{"formula": "tetragonal Mn-Fe-Co compound Mn₅Fe₂Co₇", "sg": "P4/mmm", "xc": "PBEsol", "elastic constant C13 [GPa]": 164.3, "elastic constant C33 [GPa]": 331.6, "elastic constant C44 [GPa]": 142.2, "largest spin moment on one atom [μB]": 2.849, "Poisson's ratio (Hill average)": 0.279, "longitudinal speed of sound in a polycrystal [km/s]": 6.602}
{"formula": "Ca2CoO3Br", "sg": "P4/nmm", "xc": "r2SCAN+D3(BJ)", "elastic constant C13 [GPa]": 25.85, "elastic constant C33 [GPa]": 50.29, "elastic constant C44 [GPa]": 26.73, "Poisson's ratio (Hill average)": 0.213}
{"formula": "Hf6VCrMn8", "sg": "I4/mmm", "case": "on the lattice of Ti6VCrMn8", "xc": "PBEsol", "elastic constant C13 [GPa]": 229.5, "elastic constant C33 [GPa]": 532.2, "elastic constant C44 [GPa]": 79.78, "largest spin moment on one atom [μB]": 0.094, "Poisson's ratio (Hill average)": 0.352, "longitudinal speed of sound in a polycrystal [km/s]": 5.881}
{"formula": "tetragonal Fe-Pt-Al compound FePtAl₂", "sg": "P4/mmm", "xc": "LDA", "elastic constant C13 [GPa]": 156.2, "elastic constant C33 [GPa]": 350.9, "elastic constant C44 [GPa]": 123.3, "Poisson's ratio (Hill average)": 0.301, "longitudinal speed of sound in a polycrystal [km/s]": 5.822, "transverse speed of sound in a polycrystal [km/s]": 3.105}
{"formula": "tetragonal Ti-Mn-Ir-Ru compound TiMnIrRu", "sg": "P4₂/mmc", "xc": "PBEsol", "elastic constant C13 [GPa]": 202.3, "elastic constant C33 [GPa]": 332.4, "elastic constant C44 [GPa]": 149.7, "largest spin moment on one atom [μB]": 3.264, "Poisson's ratio (Hill average)": 0.297, "longitudinal speed of sound in a polycrystal [km/s]": 5.718}
{"formula": "rhombohedral yttrium(III) bromide", "sg": "R3̄", "xc": "LDA", "elastic constant C13 [GPa]": 5.62, "elastic constant C33 [GPa]": 24.81, "elastic constant C44 [GPa]": 6.00, "Poisson's ratio (Hill average)": 0.286}
{"formula": "CdPtPd2", "sg": "P4/mmm", "xc": "PBEsol", "elastic constant C13 [GPa]": 174.6, "elastic constant C33 [GPa]": 216.6, "elastic constant C44 [GPa]": 80.91, "Poisson's ratio (Hill average)": 0.382, "longitudinal speed of sound in a polycrystal [km/s]": 4.242, "transverse speed of sound in a polycrystal [km/s]": 1.856}
{"formula": "trigonal InSiO₃", "sg": "P3̄1m", "case": "using the InGeO₃ cell parameters", "xc": "r2SCAN", "elastic constant C13 [GPa]": 38.60, "elastic constant C33 [GPa]": 134.7, "elastic constant C44 [GPa]": 44.13, "Poisson's ratio (Hill average)": 0.243, "longitudinal speed of sound in a polycrystal [km/s]": 6.157, "transverse speed of sound in a polycrystal [km/s]": 3.588}
{"formula": "1T-tantalum ditelluride", "sg": "P3̄m1", "xc": "r2SCAN+rVV10", "elastic constant C13 [GPa]": 14.70, "elastic constant C33 [GPa]": 36.33, "elastic constant C44 [GPa]": 13.98, "Poisson's ratio (Hill average)": 0.220}
{"formula": "rhombohedral KZrS₂ (potassium zirconium sulfide)", "sg": "R3̄m", "xc": "r2SCAN", "elastic constant C13 [GPa]": 35.78, "elastic constant C33 [GPa]": 107.2, "elastic constant C44 [GPa]": 41.34, "Poisson's ratio (Hill average)": 0.239, "longitudinal speed of sound in a polycrystal [km/s]": 5.608, "transverse speed of sound in a polycrystal [km/s]": 3.283}
{"formula": "trigonal SrPb₂Te₃ (strontium lead telluride)", "sg": "P3̄m1", "xc": "rVV10+SOC", "elastic constant C13 [GPa]": 29.55, "elastic constant C33 [GPa]": 54.83, "elastic constant C44 [GPa]": 33.32, "Poisson's ratio (Hill average)": 0.265, "longitudinal speed of sound in a polycrystal [km/s]": 3.130, "transverse speed of sound in a polycrystal [km/s]": 1.771}
{"formula": "CaLaFe4Ge4", "sg": "P4/mmm", "xc": "r2SCAN", "elastic constant C13 [GPa]": 63.38, "elastic constant C33 [GPa]": 157.8, "elastic constant C44 [GPa]": 42.53, "largest spin moment on one atom [μB]": 2.872, "Poisson's ratio (Hill average)": 0.283, "longitudinal speed of sound in a polycrystal [km/s]": 4.879}
{"formula": "trigonal Co-Sn-Al compound Co₇SnAl₄", "sg": "P3̄m1", "xc": "PBEsol", "elastic constant C13 [GPa]": 100.6, "elastic constant C33 [GPa]": 280.2, "elastic constant C44 [GPa]": 66.04, "largest spin moment on one atom [μB]": 1.312, "Poisson's ratio (Hill average)": 0.324, "longitudinal speed of sound in a polycrystal [km/s]": 6.006}
{"formula": "NaLiV2S4", "sg": "P-3m1", "case": "on the lattice of NaLiTa2S4", "xc": "HSE06", "elastic constant C13 [GPa]": 12.50, "elastic constant C33 [GPa]": 117.9, "elastic constant C44 [GPa]": 33.54, "Poisson's ratio (Hill average)": 0.184, "longitudinal speed of sound in a polycrystal [km/s]": 5.984, "transverse speed of sound in a polycrystal [km/s]": 3.726}
{"formula": "LaZnSi", "sg": "P-6m2", "xc": "r2SCAN", "elastic constant C13 [GPa]": 41.15, "elastic constant C33 [GPa]": 126.4, "elastic constant C44 [GPa]": 61.22, "Poisson's ratio (Hill average)": 0.193, "longitudinal speed of sound in a polycrystal [km/s]": 5.320, "transverse speed of sound in a polycrystal [km/s]": 3.283}
{"formula": "tetragonal Cr-Ga compound Cr₇Ga", "sg": "I4/mmm", "xc": "r2SCAN", "remark": "doubtful", "elastic constant C13 [GPa]": 43.60, "elastic constant C33 [GPa]": 246.6, "elastic constant C44 [GPa]": 127.0, "largest spin moment on one atom [μB]": 2.791, "Poisson's ratio (Hill average)": 0.115, "longitudinal speed of sound in a polycrystal [km/s]": 6.322}
{"formula": "tetragonal Au-Ag compound AuAg", "sg": "I4₁/amd", "case": "starting space group Fddd", "xc": "BEEF-vdW", "elastic constant C13 [GPa]": 87.43, "elastic constant C33 [GPa]": 112.5, "elastic constant C44 [GPa]": 37.86, "energy relative to the I41/amd structure [meV/atom]": 0.000, "Poisson's ratio (Hill average)": 0.381, "longitudinal speed of sound in a polycrystal [km/s]": 3.063}
{"formula": "tetragonal La₂Rh₄FeSb₃ (lanthanum rhodium iron antimonide)", "sg": "P4̄m2", "xc": "PBEsol", "elastic constant C13 [GPa]": 118.0, "elastic constant C33 [GPa]": 198.1, "elastic constant C44 [GPa]": 51.43, "largest spin moment on one atom [μB]": 2.865, "Poisson's ratio (Hill average)": 0.350, "longitudinal speed of sound in a polycrystal [km/s]": 4.610}
{"formula": "rhombohedral LaTlSeTe", "sg": "R3m", "xc": "r2SCAN", "elastic constant C13 [GPa]": 22.26, "elastic constant C33 [GPa]": 45.04, "elastic constant C44 [GPa]": 21.05, "Poisson's ratio (Hill average)": 0.267, "longitudinal speed of sound in a polycrystal [km/s]": 2.953, "transverse speed of sound in a polycrystal [km/s]": 1.666}
{"formula": "trigonal Ba₃SSe₂", "sg": "P3̄m1", "xc": "PBEsol", "elastic constant C13 [GPa]": 31.36, "elastic constant C33 [GPa]": 63.86, "elastic constant C44 [GPa]": 32.73, "Poisson's ratio (Hill average)": 0.263, "longitudinal speed of sound in a polycrystal [km/s]": 3.880, "transverse speed of sound in a polycrystal [km/s]": 2.200}
{"formula": "tetragonal Ca-Ga compound Ca₃Ga", "sg": "P4/mmm", "xc": "LDA", "elastic constant C13 [GPa]": 21.65, "elastic constant C33 [GPa]": 37.39, "elastic constant C44 [GPa]": 21.28, "Poisson's ratio (Hill average)": 0.236, "longitudinal speed of sound in a polycrystal [km/s]": 4.467, "transverse speed of sound in a polycrystal [km/s]": 2.624}
{"formula": "tetragonal Tl₂CdSiS₄", "sg": "I4̄2m", "xc": "PBEsol", "elastic constant C13 [GPa]": 19.06, "elastic constant C33 [GPa]": 97.52, "elastic constant C44 [GPa]": 8.05, "Poisson's ratio (Hill average)": 0.341, "longitudinal speed of sound in a polycrystal [km/s]": 2.931, "transverse speed of sound in a polycrystal [km/s]": 1.439}
{"formula": "SiSeO", "sg": "P31", "xc": "r2SCAN", "elastic constant C13 [GPa]": 33.24, "elastic constant C33 [GPa]": 93.79, "elastic constant C44 [GPa]": 38.81, "Poisson's ratio (Hill average)": 0.243, "longitudinal speed of sound in a polycrystal [km/s]": 4.988, "transverse speed of sound in a polycrystal [km/s]": 2.905}
{"formula": "trigonal ordered RbPbP₀.₅As₀.₅", "sg": "P3m1", "xc": "r2SCAN", "elastic constant C13 [GPa]": 14.69, "elastic constant C33 [GPa]": 35.22, "elastic constant C44 [GPa]": 14.73, "Poisson's ratio (Hill average)": 0.252, "longitudinal speed of sound in a polycrystal [km/s]": 2.804, "transverse speed of sound in a polycrystal [km/s]": 1.615}
{"formula": "trigonal TiVSn₂S₈ (titanium vanadium tin sulfide)", "sg": "P3̄m1", "xc": "rVV10", "elastic constant C13 [GPa]": 17.75, "elastic constant C33 [GPa]": 37.66, "elastic constant C44 [GPa]": 9.81, "largest spin moment on one atom [μB]": 1.146, "Poisson's ratio (Hill average)": 0.273}
{"formula": "Ba3Mg2Cu2Sb4", "sg": "P-3m1", "xc": "r2SCAN", "elastic constant C13 [GPa]": 22.75, "elastic constant C33 [GPa]": 70.45, "elastic constant C44 [GPa]": 30.45, "Poisson's ratio (Hill average)": 0.220, "longitudinal speed of sound in a polycrystal [km/s]": 3.973, "transverse speed of sound in a polycrystal [km/s]": 2.382}
{"formula": "tetragonal Nb-Sn compound Nb₂Sn", "sg": "I4/mmm", "xc": "PBEsol", "elastic constant C13 [GPa]": 112.2, "elastic constant C33 [GPa]": 289.5, "elastic constant C44 [GPa]": 91.97, "Poisson's ratio (Hill average)": 0.280, "longitudinal speed of sound in a polycrystal [km/s]": 5.575, "transverse speed of sound in a polycrystal [km/s]": 3.081}
{"formula": "rhombohedral MgScS₂ (magnesium scandium sulfide)", "sg": "R3̄m", "xc": "PBEsol", "elastic constant C13 [GPa]": 58.83, "elastic constant C33 [GPa]": 154.3, "elastic constant C44 [GPa]": 67.59, "Poisson's ratio (Hill average)": 0.239, "longitudinal speed of sound in a polycrystal [km/s]": 7.217, "transverse speed of sound in a polycrystal [km/s]": 4.225}
{"formula": "tetragonal W-Mn-Pd compound W₂MnPd₉", "sg": "P4/mmm", "xc": "PBEsol", "elastic constant C13 [GPa]": 171.3, "elastic constant C33 [GPa]": 298.4, "elastic constant C44 [GPa]": 108.6, "largest spin moment on one atom [μB]": 4.142, "Poisson's ratio (Hill average)": 0.321, "longitudinal speed of sound in a polycrystal [km/s]": 5.038}
{"formula": "FeIr4Cd3", "sg": "P4/mmm", "xc": "HSE06", "elastic constant C13 [GPa]": 168.9, "elastic constant C33 [GPa]": 235.0, "elastic constant C44 [GPa]": 115.3, "largest spin moment on one atom [μB]": 3.758, "Poisson's ratio (Hill average)": 0.332, "longitudinal speed of sound in a polycrystal [km/s]": 4.357}
{"formula": "YGaCO", "sg": "R-3m", "xc": "PBEsol", "elastic constant C13 [GPa]": 95.98, "elastic constant C33 [GPa]": 252.3, "elastic constant C44 [GPa]": 89.62, "Poisson's ratio (Hill average)": 0.240, "longitudinal speed of sound in a polycrystal [km/s]": 7.064, "transverse speed of sound in a polycrystal [km/s]": 4.132}
{"formula": "tetragonal Mn-Co-Ga compound MnCo₂Ga₃", "sg": "P4/mmm", "xc": "r2SCAN", "elastic constant C13 [GPa]": 129.3, "elastic constant C33 [GPa]": 165.7, "elastic constant C44 [GPa]": 106.7, "largest spin moment on one atom [μB]": 3.325, "Poisson's ratio (Hill average)": 0.300, "longitudinal speed of sound in a polycrystal [km/s]": 5.318}